crystal & symmetry & functional & result \\
\hline
monoclinic RhLa2SrO6 & P21/c & r²SCAN & La-site Vzz -15.0 ×10²¹ V/m²; EFG asymmetry parameter η at the La site 0.67; size of the La NMR quadrupolar coupling CQ 74.9 MHz; highest nuclear quadrupole resonance frequency of lanthanum 15.3 MHz; Sr-site Vzz 3.53 ×10²¹ V/m²; EFG asymmetry parameter η at the Sr site 0.79 \\
Mg4NiRh & I422 & r²SCAN & Mg-site Vzz -2.51 ×10²¹ V/m²; EFG asymmetry parameter η at the Mg site 0.64; size of the Mg NMR quadrupolar coupling CQ 12.1 MHz; highest nuclear quadrupole resonance frequency of magnesium 3.39 MHz; Ni-site Vzz -8.42 ×10²¹ V/m²; EFG asymmetry parameter η at the Ni site 0.00 \\
orthorhombic CrLaSb3 & Pbcm & r2SCAN+rVV10 & La-site Vzz 2.96 ×10²¹ V/m²; EFG asymmetry parameter η at the La site 0.53; size of the La NMR quadrupolar coupling CQ 14.8 MHz; highest nuclear quadrupole resonance frequency of lanthanum 3.07 MHz; Cr-site Vzz 0.48 ×10²¹ V/m²; EFG asymmetry parameter η at the Cr site 0.53 \\
Y2Ru2Al & C2/c & r²SCAN & Y-site Vzz 7.08 ×10²¹ V/m²; EFG asymmetry parameter η at the Y site 0.91; Ru-site Vzz -8.35 ×10²¹ V/m²; EFG asymmetry parameter η at the Ru site 0.38; size of the Ru NMR quadrupolar coupling CQ 92.9 MHz; highest nuclear quadrupole resonance frequency of ruthenium 27.1 MHz \\
LaCu6Ga6 & Immm & r²SCAN & La-site Vzz -4.96 ×10²¹ V/m²; EFG asymmetry parameter η at the La site 0.66; size of the La NMR quadrupolar coupling CQ 24.7 MHz; highest nuclear quadrupole resonance frequency of lanthanum 5.05 MHz \\
monoclinic In5Cu2Ti4 & P2/m & r²SCAN & Cu-site Vzz 3.51 ×10²¹ V/m²; EFG asymmetry parameter η at the Cu site 0.47; size of the Cu NMR quadrupolar coupling CQ 18.7 MHz; highest nuclear quadrupole resonance frequency of copper 9.69 MHz \\
rhombohedral BaSiH6 & R-3m & r²SCAN & H-site Vzz 0.99 ×10²¹ V/m²; EFG asymmetry parameter η at the H site 0.26; size of the H NMR quadrupolar coupling CQ 0.069 MHz; highest nuclear quadrupole resonance frequency of hydrogen 0.056 MHz \\
monoclinic Bi5Rh2 & C2/c & r2SCAN+rVV10 & Rh-site Vzz 1.56 ×10²¹ V/m²; EFG asymmetry parameter η at the Rh site 0.55 \\
Au8In3Sn & Cm & r²SCAN & Sn-site Vzz 4.55 ×10²¹ V/m²; EFG asymmetry parameter η at the Sn site 0.61 \\
orthorhombic GaPtCaBa & Amm2 & r²SCAN & Ba-site Vzz 5.63 ×10²¹ V/m²; EFG asymmetry parameter η at the Ba site 0.42; size of the Ba NMR quadrupolar coupling CQ 32.1 MHz; highest nuclear quadrupole resonance frequency of barium 16.5 MHz; Ca-site Vzz -2.90 ×10²¹ V/m²; EFG asymmetry parameter η at the Ca site 0.84 \\
tetragonal Li5SbS & P4/mmm & r²SCAN & Sb-site Vzz 1.37 ×10²¹ V/m²; EFG asymmetry parameter η at the Sb site 0.00; size of the Sb NMR quadrupolar coupling CQ 18.0 MHz; highest nuclear quadrupole resonance frequency of antimony 5.40 MHz; S-site Vzz 1.10 ×10²¹ V/m²; EFG asymmetry parameter η at the S site 0.00 \\
hexagonal InAg2Y & P63/mmc & r²SCAN & Y-site Vzz -1.46 ×10²¹ V/m²; EFG asymmetry parameter η at the Y site 0.00; Ag-site Vzz -1.33 ×10²¹ V/m²; EFG asymmetry parameter η at the Ag site 0.00; In-site Vzz 14.8 ×10²¹ V/m²; EFG asymmetry parameter η at the In site 0.00 \\
Sc3Co2Ge3 & Cmcm & r²SCAN & Co-site Vzz -4.99 ×10²¹ V/m²; EFG asymmetry parameter η at the Co site 0.92; size of the Co NMR quadrupolar coupling CQ 50.7 MHz; highest nuclear quadrupole resonance frequency of cobalt 9.87 MHz \\
hexagonal BiCaLi & P-62m & r2SCAN+rVV10 & Li-site Vzz -0.025 ×10²¹ V/m²; EFG asymmetry parameter η at the Li site 0.47; size of the Li NMR quadrupolar coupling CQ 0.024 MHz; highest nuclear quadrupole resonance frequency of lithium 0.012 MHz; Ca-site Vzz 1.85 ×10²¹ V/m²; EFG asymmetry parameter η at the Ca site 0.12 \\
Sr2Au5Si3 & Ibam & r²SCAN & Sr-site Vzz 0.91 ×10²¹ V/m²; EFG asymmetry parameter η at the Sr site 0.76; size of the Sr NMR quadrupolar coupling CQ 6.74 MHz; highest nuclear quadrupole resonance frequency of strontium 1.07 MHz \\
rhombohedral TaTi3C2N2 & R-3m & r²SCAN & Ta-site Vzz -2.01 ×10²¹ V/m²; EFG asymmetry parameter η at the Ta site 0.00; size of the Ta NMR quadrupolar coupling CQ 154 MHz; highest nuclear quadrupole resonance frequency of tantalum 33.0 MHz; C-site Vzz 0.09 ×10²¹ V/m²; EFG asymmetry parameter η at the C site 0.00 \\
tetragonal VHfN & P4/nmm & r²SCAN & Hf-site Vzz -6.50 ×10²¹ V/m²; EFG asymmetry parameter η at the Hf site 0.00; size of the Hf NMR quadrupolar coupling CQ 530 MHz; highest nuclear quadrupole resonance frequency of hafnium 114 MHz; V-site Vzz 0.36 ×10²¹ V/m²; EFG asymmetry parameter η at the V site 0.00 \\
orthorhombic Ga2ZnCuSr2 & Ibam & r²SCAN & Sr-site Vzz 1.46 ×10²¹ V/m²; EFG asymmetry parameter η at the Sr site 0.02; size of the Sr NMR quadrupolar coupling CQ 10.8 MHz; highest nuclear quadrupole resonance frequency of strontium 1.80 MHz; Cu-site Vzz -0.36 ×10²¹ V/m²; EFG asymmetry parameter η at the Cu site 0.57 \\
rhombohedral Ti4GeSe8 & R-3m & r²SCAN & Ge-site Vzz -0.09 ×10²¹ V/m²; EFG asymmetry parameter η at the Ge site 0.00; size of the Ge NMR quadrupolar coupling CQ 0.425 MHz; highest nuclear quadrupole resonance frequency of germanium 0.071 MHz \\
monoclinic La6AsP3Se2 & C2/m & r2SCAN+rVV10 & As-site Vzz 1.10 ×10²¹ V/m²; EFG asymmetry parameter η at the As site 0.11; size of the As NMR quadrupolar coupling CQ 8.25 MHz; highest nuclear quadrupole resonance frequency of arsenic 4.13 MHz; Se-site Vzz 0.58 ×10²¹ V/m²; EFG asymmetry parameter η at the Se site 0.56 \\
Ba3InRu2O9 & P63/mmc & r²SCAN & In-site Vzz 0.80 ×10²¹ V/m²; EFG asymmetry parameter η at the In site 0.00; size of the In NMR quadrupolar coupling CQ 14.9 MHz; highest nuclear quadrupole resonance frequency of indium 2.49 MHz; Ru-site Vzz -9.15 ×10²¹ V/m²; EFG asymmetry parameter η at the Ru site 0.00 \\
Mg3HfPd4 & I4/mmm & r²SCAN & Hf-site Vzz 0.97 ×10²¹ V/m²; EFG asymmetry parameter η at the Hf site 0.00; size of the Hf NMR quadrupolar coupling CQ 79.4 MHz; highest nuclear quadrupole resonance frequency of hafnium 17.0 MHz; Pd-site Vzz 3.55 ×10²¹ V/m²; EFG asymmetry parameter η at the Pd site 0.36 \\
triclinic CaPdO5As & P-1 & r²SCAN & Ca-site Vzz -1.94 ×10²¹ V/m²; EFG asymmetry parameter η at the Ca site 0.76; size of the Ca NMR quadrupolar coupling CQ 1.91 MHz; highest nuclear quadrupole resonance frequency of calcium 0.385 MHz; As-site Vzz -5.52 ×10²¹ V/m²; EFG asymmetry parameter η at the As site 0.60 \\
tetragonal WZrK2N4 & I-4 & r²SCAN & Zr-site Vzz 4.22 ×10²¹ V/m²; EFG asymmetry parameter η at the Zr site 0.00; size of the Zr NMR quadrupolar coupling CQ 18.0 MHz; highest nuclear quadrupole resonance frequency of zirconium 5.39 MHz; W-site Vzz 6.35 ×10²¹ V/m²; EFG asymmetry parameter η at the W site 0.00 \\